First-principles data

HSE06+D3(BJ) predicts that La3N2 [R-3m] (remark: without LO-TO splitting) has an ω_max(Γ) of 374 1/cm.